compound	symmetry	system	method	remark	result
BaHfO8Sb2	C2/m	-	DFT (r2SCAN)	doubtful	direction-averaged hole mass mh (harmonic mean) 3.355 mₑ
GeLi2S4Sn	Cm	biaxial ε∥ = -1%, (100) plane	DFT (PBEsol)	-	direction-averaged hole mass mh (harmonic mean) 0.709 mₑ; energy relative to the unstrained structure 1.158 meV/atom; average in-plane stress (σxx + σyy)/2 (tensile > 0) -0.850 GPa